First-principles data

[r²SCAN] Na2MnO3 in C2/m, no. 12: crystallographic density Dx = 4.02 g/cm3, energy above the lowest-energy combination of other phases = -72 meV/atom, crystal binding energy relative to isolated atoms = 4.31 eV per atom